Simulation summary

RhSi (space group Pnma) | r²SCAN + defect scattering theory (remark: not checked against measurements; this defect holds the excess only below a site fraction of about 3e-08 at 400 °C; only the initial slope, as a whole at.% may add far less) | residual resistivity per at.% excess Rh in the dilute limit, with Si vacancies as the compensating defect 588 μΩ·cm